Simulation summary

crystal  space group  case  functional  calculated band gap [eV]
triclinic Sb4Te4Se3S  P1, #1  [010] axis strained uniaxially by -3%  optB86b-vdW  0.0